DFT results

- Pd2Si (P31m), In substituting for Pd (11-fold site), 1 in 18: DFT (r2SCAN) lattice constant a 6.581 Å, lattice constant c 3.438 Å, mean distance from the doped site to its 11 nearest neighbours 2.831 Å, change in volume per atom 1.774 %
- Cu₂ScSi (Cmcm): DFT (PBEsol) density of states within about 0.4 eV of the Fermi level 0.442 states/eV per atom
- Cd2ZnSe3 (P31m), (10-10) surface, 6.3 Å film: WC (remark: doubtful: it includes the strain energy of another functional's geometry) surface energy 0.39 J/m²
- GaEu(001) slab (C2/m), 10.5 Å slab: BEEF-vdW net moment 3.53 μB per atom
- VZrSe₄ (P2₁), neutral point defect Vac(V), 24-atom host supercell, chemical potentials taken from the elemental phases: DFT (r2SCAN) (remark: doubtful: it includes the strain energy of another functional's geometry) defect formation energy 3.25 eV
- Pb₇Se₄Te₃ (Immm): DFT (r2SCAN) lattice constant a 4.467 Å, lattice constant b 6.357 Å, lattice constant c 31.34 Å
- SnPb2TeO4Br2 (Amm2): DFT (r2SCAN) hole mass (harmonic mean over directions) 1.204 m_e
- Ga₆PAs₅ (Pm), point defect Si(Ga) (site 3 of 6), site fraction 1/12: PET-OMAD-S (machine-learned potential) substitution energy 0.82 eV
- Ni5GaSe2, neutral Se vacancy in a sheet, 32-atom cell, from the pure elements: r2SCAN+rVV10 (remark: doubtful: it includes the strain energy of another functional's geometry) defect formation energy 2.88 eV
- Al₉Ni₂Ba (P6/mmm), point defect Sn(Al) (2-fold site), site fraction 1/18: DFT (r2SCAN) density of states within about 0.4 eV of the Fermi level 0.364 states/eV per atom
- CoMn₂S₅O (Cm): HSE12s largest spin moment on one atom 3.590 μB
- MnLiCs₂O₄ (Cmc2₁), point defect F(O) (site 2 of 3), site fraction 1/16: hybrid DFT (HSE06) theoretical widest gap near the Fermi level 3.517 eV, theoretical gap between filled and empty levels 3.517 eV, net spin moment of the cell 9 μB, largest spin moment on one atom 2.459 μB
- Mo₃Ti(010) slab (P2₁/m), 8.8 Å slab: DFT (PBEsol) surface energy 2.86 J/m²
- Mo₄WNb₂ (Fmm2), point defect Ta(Nb) (next to 2 Mo, 4 Nb and 2 W), 25% Ta doping: AM05 density of states within about 0.4 eV of the Fermi level 0.595 states/eV per atom
- ZrS2 (R-3m), sheet, 4 layers: HSE06+D3 theoretical smallest direct gap 2.582 eV
- GaMn₂Mo(110) slab (P4/mmm), 4.2 Å slab: DFT (PBEsol) (remark: doubtful) surface energy 1.93 J/m²
- WAl₃Sc₃O₁₂ (R3), neutral point defect V(Al), 38-atom host supercell, chemical potentials taken from the elemental phases: DFT (PBEsol) defect formation energy 9.91 eV
- In₅Ti₂Zr(100) slab (I4/mmm), 8.5 Å slab: hybrid DFT (HSE06) work function 4.25 eV
- BeK₄P₂(112̄0) slab (R3̄m), 5.5 Å slab: HSEsol theoretical smallest direct gap 1.009 eV
- Nb₃Ta₄N₇ (P6̄m2), point defect C(N) (site 4 of 4), 3.57% C doping: DFT (r2SCAN) (remark: doubtful) net spin moment of the cell 0.124 μB, largest spin moment on one atom 0.007 μB
- GaCu₂La₂(100) slab (Immm), 4.3 Å slab: r2SCAN+SOC density of states within about 0.2 eV of the Fermi level 0.963 states/eV per atom
- MgCa₅(112̄0) slab (P6̄m2), 7.6 Å slab: hybrid DFT (HSE06) (remark: doubtful) density of states within about 0.2 eV of the Fermi level 0.782 states/eV per atom
- ordered Sn₀.₅Ge₃.₅C (I4̄m2), neutral point defect Ge(C), 50-atom host supercell, chemical potentials taken from the elemental phases: DFT (r2SCAN) defect formation energy -2.74 eV
- CuCaAs(112̄0) slab (P6̄m2), 8.1 Å slab: mBEEF electron affinity 3.49 eV